DFT results

## AmOBr, Y dopant on an Am site (Y_Am) in a sheet, 25% Y
mTASK results
remark: doubtful
density of states within about 0.4 eV of the Fermi level: 0.750 states/eV per atom
spin polarisation near the Fermi level: 100 %

## rhombohedral Ta4MoSSe9 [R3m], neutral S-on-Se antisite (S_Se) (site 1 of 9), 45-atom cell
HSE12s results
density of states within about 0.4 eV of the Fermi level: 0.459 states/eV per atom

## tetragonal Nb5Te4 [I4/m], Mo dopant on a Nb site (Mo_Nb) (12-fold site), 1 in 15
HSE06 hybrid DFT results
remark: doubtful: the cells may differ in a second way, such as a distortion that only some of them made, so their differences needn't come from the stated change
density of states within about 0.4 eV of the Fermi level: 0.266 states/eV per atom

## monoclinic NbMo3S6Se2 [Pm], Sb dopant on a Se site (Sb_Se) (next to 1 Mo and 2 Nb), 1 in 4
rVV10 results
density of states within about 0.4 eV of the Fermi level: 0.270 states/eV per atom

## orthorhombic WMo2Ru5 [Fmm2]
DFT-LDA results
density of states within about 0.4 eV of the Fermi level: 0.845 states/eV per atom

## cubic TiAl3, Nb dopant on a Ti site (Nb_Ti), 1 in 8
r2SCAN meta-GGA results
density of states within about 0.4 eV of the Fermi level: 0.519 states/eV per atom

## cubic Ti2C
HSE06 hybrid DFT results
density of states within about 0.4 eV of the Fermi level: 0.310 states/eV per atom

## monoclinic ordered MoVS2.5Te1.5 [Cm]
BEEF-vdW results
density of states within about 0.4 eV of the Fermi level: 0.541 states/eV per atom

## tetragonal La2Pd4AgSi3 [P-4m2], Li dopant on a Pd site (Li_Pd) (site 2 of 3), 1 in 16
HSE06 hybrid DFT results
density of states within about 0.4 eV of the Fermi level: 0.433 states/eV per atom

## tetragonal Y5InGa2 [I4/mcm], neutral interstitial O (O_i), 32-atom cell
r2SCAN+D3(BJ)-ATM results
density of states within about 0.4 eV of the Fermi level: 0.724 states/eV per atom

## Mn3Fe5 [R-3m]
v2-sregTM results
remark: not the ground state; doubtful
density of states within about 0.4 eV of the Fermi level: 1.579 states/eV per atom

## orthorhombic Sr3Pd4Sb4 [Pmmm]
HISS results
density of states within about 0.4 eV of the Fermi level: 0.223 states/eV per atom

## Ca2RuPt3Si4 [P-4m2], neutral Pt vacancy (4-fold site), 40-atom cell
rMS-RPBEl results
density of states within about 0.4 eV of the Fermi level: 0.419 states/eV per atom

## VPt3S3Se5 [Cm]
r2SCAN+D3(BJ) results
density of states within about 0.4 eV of the Fermi level: 0.279 states/eV per atom
spin polarisation near the Fermi level: 52.48 %
largest spin moment on one atom: 1.405 μB

## monoclinic Zr3Ru2Si4 [C2/m]
HSE03 results
density of states within about 0.4 eV of the Fermi level: 0.409 states/eV per atom

## tetragonal Ti2Ir2In [P4/mbm], neutral Ti-on-In antisite (Ti_In), 30-atom cell
r2SCAN meta-GGA results
density of states within about 0.4 eV of the Fermi level: 0.585 states/eV per atom